{"formula": "amorphous In2O3 (a-In2O3)", "case": "O atom (of a hydroxyl; neighbours In at 2.21 Å (which has 6 O), In at 2.24 Å (6 O), In at 2.25 Å (6 O); H at 0.969 Å; 0.97 Å from the defect) at two interstitial H from a split H2 (charge 0; as one H on metal and a hydroxyl; the metals nearest to either H are In at 1.7 Å, In at 2.7 Å, In at 2.8 Å, In at 2.9 Å and In at 3.2 Å)", "xc": "LAK on r2SCAN geometries", "remark": "such values missed their lab check; a learned potential made the glass; includes a lasting rearrangement of the glass", "quadrupole coupling C_Q of ¹⁷O [MHz]": -6.09, "field-gradient asymmetry η": 0.12}
{"formula": "attack of water on SiF3-OHf(OH)3 (a cluster representing hafnium silicate) that breaks the Si–O bond in aqueous solution", "case": "neat H₂O, associative path, 3 added explicit H₂O", "xc": "LC-ωPBE-D3(BJ)/SMD//B3LYP-D4", "remark": "this method missed its lab check; the metal has fewer neighbors than in many solids, so may react far more easily than its film; the metal may hold too few waters; forms with a further bridge, which can be much lower, were left out", "Gibbs energy barrier at 25 °C (largest rise from the reactants or any minimum reached first) [kJ/mol]": 47.3, "log10 of the Eyring rate per bond in s⁻¹ (25 °C, in pure water)": 4.5}
{"formula": "titanium silicocarbide", "sg": "#194", "case": "Bi diffusion via vacancies, occupying the Si lattice site, associated with a missing Si atom", "xc": "PBEsol on r2SCAN geometries", "remark": "the same calculation in r2SCAN missed its lab check", "activation energy of diffusion at a fixed vacancy concentration [eV]": 0.71}
{"formula": "H-terminated Si(110)", "case": "reaction Si(SiH3)4(g) + H* → Si(SiH3)3* + SiH4(g) (exchange with a surface group; the two bonds swap partners) at a surface Si atom, 1.25 nm² surface cell", "xc": "r2SCAN+rVV10", "zero-point correction to the adsorption energy before reaction [eV]": 0.00, "zero-point correction to the reaction energy (from the separated reactants to the separated products) [eV]": -0.04}